Simulation summary

Compound & Symmetry & System & Theory & Result \\
\hline
RhSbSe & Pca21 & 121Sb Mössbauer spectrum & DFT-r2SCAN & Sb Mössbauer shift δ (w.r.t. InSb) -0.22 mm/s; antimony nuclear quadrupole coupling e²Qq -15.28 mm/s; V$_{zz}$(Sb) 34.9 ×10²¹ V/m²; electric field gradient asymmetry η at the antimony nucleus 0.04 \\
YPtAl$_{11}$ & C2/m & - & DFT-r2SCAN & imaginary dielectric function ε$_{2}$ (interband only) at 3 eV 15; imaginary dielectric function ε$_{2}$ (interband only) at 5 eV 4.6 \\
Sr4AsCl5 & C2/m & - & DFT-HSE06 & theoretical band gap 2.9 eV \\
Ag$_{8}$Zn$_{2}$Al & C2/m & - & DFT-r2SCAN & nearest-neighbour Ag–Zn distance 2.73 Å; nearest-neighbour Ag–Al distance 2.76 Å \\